Simulation summary

At the r²SCAN level, orthorhombic RuCo3O8 (Immm, #71) shows an energy of formation of -1.16 eV per atom.
According to r²SCAN, cubic TiMg3O4 (Pm-3m, #221) has an energy of formation of -2.77 eV per atom.
At the r²SCAN level, tetragonal CdLi8 (I4/mmm, #139) shows an energy of formation of -0.08 eV per atom.
At the r²SCAN level, tetragonal BaLi2Te2 (I4/mmm, #139) shows an energy of formation of -1.53 eV per atom.
At the r2SCAN+rVV10 level, 3R-NbSe2 shows an energy of formation of -1.01 eV per atom.
At the r2SCAN+U+rVV10 level, trigonal Ti2Sc2Mg2O9 (P-3c1, #165) shows an energy of formation of -3.46 eV per atom.
According to r2SCANh, triclinic WCa35N12Te18 (P1, #1) has an energy of formation of -1.49 eV per atom.
At the r²SCAN level, rhombohedral MgSc2N (R-3m, #166) shows an energy of formation of -1.08 eV per atom.
At the r2SCAN+rVV10 level, monoclinic Y4Te3Se4 (C2/m, #12) shows an energy of formation of -1.83 eV per atom.
According to r2SCAN+rVV10, triclinic ZnCu2SiSe2S2 (P1, #1) has an energy of formation of -0.57 eV per atom.
According to r²SCAN, hexagonal NbCrBa2O6 (P6_3/mmc, #194) has an energy of formation of -3.06 eV per atom.
According to r²SCAN, rhombohedral OsBi6O12 (R-3, #148) has an energy of formation of -1.25 eV per atom.
At the r2SCAN+rVV10 level, CaIn2O4 (Fd-3m) shows an energy of formation of -2.30 eV per atom.
According to r2SCAN+U, orthorhombic FeDy2AsO7 (Imma, #74) has an energy of formation of -2.75 eV per atom.
According to r²SCAN, orthorhombic Zn3Au2Sr3 (Cmcm, #63) has an energy of formation of -0.52 eV per atom.
At the r²SCAN level, monoclinic Ta2Tb2C3 (C2/m, #12) shows an energy of formation of -0.60 eV per atom.
According to r2SCAN+rVV10, tetragonal ordered Hg0.5Zn0.5Te (P-4m2, #115) has an energy of formation of -0.34 eV per atom.
According to r²SCAN, trigonal K16Na16SiO48Te15 (P3, #143) has an energy of formation of -1.63 eV per atom.
At the r²SCAN level, monoclinic Cd2MgSe2S (Cc, #9) shows an energy of formation of -1.02 eV per atom.
At the r²SCAN level, CrB-type ScSi shows an energy of formation of -0.87 eV per atom.
At the HSEsol level, trigonal Ta2BaO6 (P-31m, #162) shows an energy of formation of -3.18 eV per atom.
According to r²SCAN, Ni2Ge3O8 (C2/m) has an energy of formation of -1.56 eV per atom.
At the r2SCAN+rVV10 level, rhombohedral TmSm3O6 (R-3, #148) shows an energy of formation of -3.85 eV per atom.
According to r²SCAN, tetragonal Cs2TeO2F4 (I4/mmm, #139) has an energy of formation of -2.28 eV per atom.
According to r²SCAN, hexagonal InPt2Sb (P-6m2, #187) has an energy of formation of -0.57 eV per atom.
According to r2SCAN+rVV10, orthorhombic SiTeS (I2_12_12_1, #24) has an energy of formation of -0.37 eV per atom.
According to r2SCAN+rVV10, K4UTeO8 (Cmmm) (no spin) has an energy of formation of -2.28 eV per atom.
At the r2SCAN+rVV10 level, Ag2ZnSiTeS3 (Cm) shows an energy of formation of -0.45 eV per atom.
At the r2SCAN+U level, rhombohedral NiRbAsO4 (R-3, #148) shows an energy of formation of -1.67 eV per atom.
At the r²SCAN level, orthorhombic Nb2BaCs2O7 (Fmm2, #42) shows an energy of formation of -2.84 eV per atom.
According to PBEsol, orthorhombic FeSi2 has an energy of formation of -0.55 eV per atom. Experimentally, it has a formation enthalpy of -81.2 kJ/mol (β).
At the r2SCAN+rVV10 level, G-phase Al16Co7Hf6 shows an energy of formation of -0.53 eV per atom.